MgGa2SiN4 (space group I-42m), anion: N by DFT-HSE06 -> hydrolysis energy (forming NH3) -1.29 eV per H₂O
Ba2Si5N8 (space group Pmn21), anion: N by DFT-r2SCAN -> hydrolysis energy (forming NH3) -1.64 eV per H₂O